DFT results

2H-WSe2 (P63/mmc) with Re on 3.12% of the W sites (5.0×10²⁰ cm⁻³), bulk layered crystal, periodic array of neutral dopants, at the undoped r2SCAN+rVV10 lattice, site symmetry mm2, no spin-orbit coupling; r2SCAN on r2SCAN+rVV10 geometries (remark: not checked against measurements; another form is close in energy, and other methods may prefer it); energy separation of filled and empty bands in the doped crystal at the calculated k-points: 0.173 eV